{"compound": "Ir4SbAs3S4", "space_group": "R3", "method": "HSE06", "formation energy referenced to the P213 phases of IrSbS and IrAsS [meV per atom]": 27.29}